Computed values

Compound  Symmetry  Case  Theory  Volume [Å³ per atom]
LuAlTa$_{2}$O$_{8}$  Imm2  -  r2SCAN  12
LiMgZrAu  F$\bar{4}$3m  -  revTPSS  18
CuGeAs$_{2}$  I$\bar{4}$2d  -  r2SCAN  21
ZrNiAl-type LaPdSn  -  +1.5% [11$\bar{2}$0] uniaxial strain  CHGNet 0.3.0 (machine-learned potential)  25
NaSbSe$_{2}$  R$\bar{3}$m  -  PBEsol  25
RbSbTe$_{2}$  R3m  -  HSE06  37
LaMgZn$_{2}$Al$_{2}$  P$\bar{3}$m1  -  PBEsol  20
RhCoP  P4/nmm  -  r2SCAN  12